At the DFT (r2SCAN) level, SrNb2C2 (P2/m, No. 10) (+1% biaxial strain parallel to (010)) shows an electronic density of states near the Fermi level (within about 0.2 eV) of 0.511 states/eV per atom, a strain energy Es of 3.328 meV atom⁻¹ and a half-trace of the in-plane stress tensor (compression negative) of 2.855 GPa.
According to SCAN, Sn2Co (I4/mcm, No. 140) has an electronic density of states near the Fermi level (within about 0.2 eV) of 0.445 states/eV per atom.
According to DFT-PBEsol, AgTlSe2 (I-4m2) has an electronic density of states near the Fermi level (within about 0.2 eV) of 0.559 states/eV per atom and an average Fermi velocity of 5.633 10⁵ m/s.
According to DFT (r2SCAN), CrTaS4 (P-6m2, No. 187) (+3% biaxial strain parallel to (0001)) has an electronic density of states near the Fermi level (within about 0.2 eV) of 0.510 states/eV per atom.
At the DFT-PBEsol level, V2RuFe (P4/mmm, No. 123) (+1.6% biaxial strain parallel to (100)) shows an electronic density of states near the Fermi level (within about 0.2 eV) of 1.204 states/eV per atom, a spin polarization near the Fermi level of 43.71 %, a maximum site-projected spin moment of 1.330 Bohr magnetons, a strain energy Es of 6.146 meV atom⁻¹ and a half-trace of the in-plane stress tensor (compression negative) of 5.418 GPa.
According to DFT (LDA), NbRu2Pt (Fm-3m, No. 225) has an electronic density of states near the Fermi level (within about 0.2 eV) of 1.291 states/eV per atom and an average Fermi velocity of 3.340 10⁵ m/s.
According to DFT (r2SCAN), IrCu2Al6 (P2/m, No. 10) (at 12 GPa) has an electronic density of states near the Fermi level (within about 0.2 eV) of 0.285 states/eV per atom.
At the DFT-PBEsol level, WMo (Cmmm, No. 65) shows an electronic density of states near the Fermi level (within about 0.2 eV) of 0.546 states/eV per atom and an average Fermi velocity of 7.560 10⁵ m/s.